With DFT-r2SCAN, we obtain for an O atom (bonded to 2 In, 1 Ga and 1 Zn; 3.41 Å from the defect) at an O vacancy holding one H (charge -1; as H on metal; the missing O was bonded to 1 In, 1 Ga and 1 Zn; nearest metals Zn at 1.6 Å, Ga at 2.0 Å, In at 2.5 Å, Ga at 3.2 Å and Zn at 3.7 Å) in amorphous InGaZnO₄ with a low mass density of 4.75 g cm⁻³ (remark: such values missed their lab check; a learned potential made the glass; metals trap two of the electrons, and in HSE06 such forms are almost never as stable as charge +1) a NQCC C_Q for ¹⁷O of -3.16 MHz and an asymmetry ηQ of the quadrupole coupling tensor of 0.61.